CF3C(O)2CHC(CF3)O adsorbed on Rh(111) by rev-vdW-DF2 → shortest bond from adsorbate O to surface Rh 1.99 Å, shortest bond from adsorbate C to surface Rh 2.16 Å, longest O-C bond length within the adsorbate 1.45 Å, longest C-C bond length within the adsorbate 1.56 Å, longest C-F bond length within the adsorbate 1.36 Å